Computed values

With DFT (PBE), we obtain for CdZnO2 (space group Pm) an average nearest-neighbor distance around Cd (CN = 6) of 2.364 Å.
With DFT (PBE), we obtain for CdCuSeSO8 (space group Cm) an average nearest-neighbor distance around Cd (CN = 6) of 2.345 Å and an average nearest-neighbor distance around Cu (CN = 6) of 2.147 Å.